{"formula": "orthorhombic ordered In0.25Al0.75Sb", "sg": "Pmm2", "case": "-2.25% biaxial strain in the (100) plane", "xc": "GW (G0W0 from PBEsol)", "calculated energy band gap [eV]": 1.14}
{"formula": "monoclinic Ag2PbGeS4", "sg": "C2/m", "case": "on the lattice of Na2PbGeS4", "xc": "LAK", "electronic DOS in a window of about ±0.2 eV centered on the Fermi energy [states/eV per atom]": 0.334}
{"formula": "orthorhombic ordered NiGe0.5Si0.5", "sg": "Pmc2_1", "case": "-1.5% biaxial strain in the (001) plane", "xc": "WC", "cell volume per atom [Å3/atom]": 12.5}
{"formula": "rhombohedral YScIn2N4", "sg": "R-3m", "case": "R-3m order with 0% unlike pairs", "xc": "PBEsol", "cell volume per atom [Å3/atom]": 12.6}
{"formula": "Hf4CN2", "sg": "Cccm", "xc": "PBEsol", "formation enthalpy [eV per atom]": -1.43}
{"formula": "monoclinic Sn2CO6", "sg": "C2", "xc": "GW (G0W0 from PBE)", "calculated minimum direct band gap [eV]": 3.462}
{"formula": "tetragonal ordered Ge0.75Si0.25", "sg": "P-4m2", "case": "+2% uniaxial strain along [001]", "xc": "Tersoff (force field)", "lowest zone-center optical phonon frequency (negative if imaginary) [cm⁻¹]": 171.2}
{"formula": "trigonal Ge2BiGaTe5", "sg": "P3m1", "case": "-1.5% biaxial strain in the (0001) plane", "xc": "rev-vdW-DF2", "cell parameter a [angstrom]": 4.155, "unit-cell edge length c [angstrom]": 17.21, "ρ_calc [g/cm³]": 6.851, "average nearest-neighbor distance [angstrom]": 2.927, "shortest Ga nearest-neighbour distance [angstrom]": 2.765, "largest Ga–ligand distance in the first coordination shell [angstrom]": 3.081}